Task: estimate the ωB97M(2)//PBE0-D3(BJ) result for the gas-phase reaction Al(SiCl3)Cl2 → AlCl2 + SiCl3 (remark: not checked against measurements).
Answer: BDE_298 291.2 kJ/mol

Q: What does ωB97M-V//r2SCAN+rVV10 give for bis(ethylcyclopentadienyl)ruthenium adsorbed on a full inhibitor layer of bis(dimethylamino)dimethylsilane (bound by SiMe2(NMe2)2 + H* → SiC4H12N* + C2H7N; 2.3 per nm²), less one molecule per cell, on hydroxylated monoclinic ZrO2(-111), with 4.5 bridging OH per nm² (1.33 nm² cell) (remark: not checked against measurements)?
A: The non-dissociative adsorption energy (negative if bound) is -1.34 eV.

Q: What does LAK on r2SCAN geometries give for an In atom (neighbours O at 2.02, 2.08, 2.12 and 2.15 Å; nearest metal Zn at 3.28 Å; 6.05 Å from the defect) at an O vacancy (charge +1; the missing O was bonded to 1 In, 1 Ga and 1 Zn; nearest metals In at 1.8 Å, Zn at 2.1 Å, Ga at 2.8 Å, In at 3.0 Å and Ga at 3.3 Å) in reduced-density amorphous InGaZnO4 (ρ = 5.24 g cm⁻³) (remark: a learned potential made the glass; this form is never the stable one in HSE06)?
A: The s-projected atomic spin population (PAW sphere) is 0.001 electrons, the atomic p spin population (PAW sphere) is 0.000 electrons and the d component of the site-projected spin magnetisation (PAW sphere) is 0.000 electrons.

Task: estimate the RPBE//r2SCAN+rVV10 result for the reaction Co* + 2 Cl* + HCOOH(g) → Co vacancy + CoCl(HCOO)(g) + HCl(g) at a top Co atom (originally bonded to 5 Cl) on CoCl2(10-14) surface (periodic surface cell, 1.49 nm² in area) (remark: r2SCAN+rVV10 missed its lab check on which materials etch).
Answer: overall ΔE per removed atom 1.28 eV

Task: estimate the r²SCAN result for a-HfO2/a-InGa3Zn2O8 interface with a nearby oxygen vacancy (within non-crystalline InGa3Zn2O8, 2.5 Å from interface no. 1) (remark: one site in one model; shallow levels aren't counted; includes a wider rearrangement of the stack; a lower structure may be missing).
Answer: charge state stable throughout the band gap of amorphous InGa3Zn2O8 2 e

Q: What does ωB97M-V/SMD//B3LYP-D4 give for the first intermediate in the aqueous cleavage of the Ge-O bond of GeCl(OH)2-OGeH3 (a cluster model of GeO2) by H2O2 (keeping its O-O bond) (3 further explicit waters, etchant at 1 mol/L, associative path; at this point: adduct)?
A: The Ge-O Wiberg bond order (bond to the leaving group) is 0.73, the IAO atomic charge at the Ge centre is 1.61 e and the q_IAO(leaving O) is -0.91 e.

Task: estimate the r²SCAN result for hydrogen interstitial in a-Ga2O3 (structure 1, 180 atoms per cell, E_F = E_C, μ = ½E(H2)) (remark: a learned potential made the glass; the activation energy is too high, to judge by measurements).
Answer: E_f + E_m (lowest formation energy, long-range migration barrier), q = +1 1.00 eV

Q: What does ωB97X-D3(BJ) give for the activated complex of the bimolecular gas-phase abstraction in which Al(CH3)3 and CH3 react to form Al(CH2)(CH3)2 and CH4 (doublet pathway)?
A: The r_C–H (breaking bond) is 1.30 Å, the Mayer bond index of the breaking C···H bond is 0.56, the C···H separation in the nascent bond is 1.42 Å and the Mayer bond order of the incipient C···H bond is 0.47.

Q: What does r2SCAN+rVV10 give for the reaction BuNH2 → C4H10N* + H* (by C-H scission, on the surface's metal atoms; BuNH2 = butylamine) on bare TiN(100) (1.16 nm² cell)?
A: The net Bader charge of the reacting Ti atom at the TS is 1.85 e, the net Bader charge of the reacting C atom at the TS is -0.23 e and the net Bader charge of the reacting H atom at the TS is -0.23 e.

Q: What does ωB97M-V//ωB97X-D3(BJ) give for the gas-phase dissociative electron attachment e⁻ + MoCl3(OtBu) → MoCl3⁻ + OtBu (remark: not checked against measurements)?
A: The 0 K thermochemical threshold energy is 0.90 eV.

Task: estimate the HSE result for SrPtIn2 (space group No. 63) (after r2SCAN structural relaxation, unit cell with a < c < b).
Answer: a-axis ρ₀λ figure of merit in the constant-mean-free-path approximation 19.4 ×10⁻¹⁶ Ω m², b-axis ρ₀λ figure of merit in the constant-mean-free-path approximation 26.1 ×10⁻¹⁶ Ω m², ρ₀λ product along c (constant mean free path approximation) 14.0 ×10⁻¹⁶ Ω m² and constant-mean-free-path ρλ (harmonic mean over the three principal axes) 18.6 ×10⁻¹⁶ Ω m²

Q: What does rev-vdW-DF2//r2SCAN+rVV10 give for the reaction [C6H5N]H* + MoO2Br2 → [C6H5N]MoO2Br* + HBr at a full inhibitor layer of aniline (bound by aniline → C6H6N* + ½ H2; 2.6 per nm²) on Mo (110), bare (1.54 nm² of surface per supercell) (remark: not checked against measurements)?
A: The apparent barrier (transition state vs. separated reactants) is 0.60 eV, the activation energy E_a referenced to the adsorbed state is 1.50 eV, the reaction energy to the adsorbed products, relative to the separated reactants is -0.24 eV and the reaction energy including product desorption, relative to the separated reactants is 0.15 eV.